Computed values

When triclinic nitrogen (P-1) (ε_[010] = -0.75%, uniaxial) is calculated with r²SCAN+D3(BJ), the me* is 1.31 m0.
We ran DFT-LDA on AgF2H (R-3m) (+1% biaxial strain in the (0001) plane) and found that its me* is 0.54 m0.
We ran GGA-PBEsol on trigonal Cs2LiRhF6 (P-3m1) (ε_[11-20] = -1%, uniaxial) (remark: doubtful) and found that its me* is 7.01 m0.
When orthorhombic NaP3O4Br2 (Amm2) is calculated with mTASK, the me* is 0.45 m0.
We ran HLE17 on MgCdHg2Se4 (R3m) and found that its me* is 0.08 m0.
When monoclinic Sc2GeO5 (C2/c) (ε_[010] = +1%, uniaxial) is calculated with AM05, the me* is 1.03 m0.
We ran PBEsol+D3(BJ) on C22H12S2 (P21) (+4.5% shear strain between [010] and [100]) (remark: doubtful: the cells may differ in a second way, such as a distortion that only some of them made, so their differences needn't come from the stated change) and found that its me* is 1.71 m0.
We ran DFT-LDA on GaAlN2 (Cm) (-2.4% biaxial strain in the (001) plane) and found that its me* is 0.27 m0.
When PbMg4SSe4 (R3m) is calculated with GGA-PBEsol, the me* is 0.30 m0.
We ran HSE on orthorhombic PbSnS2 (Amm2) ((001) in-plane biaxial strain of +1%, no out-of-plane cell relaxation) and found that its me* is 0.22 m0.
We ran HSE12s on Ca3SeO6 (R-3) and found that its me* is 0.58 m0.
We ran r²SCAN+rVV10 on orthorhombic Sc2BiSbO8 (Cmmm) and found that its me* is 0.31 m0.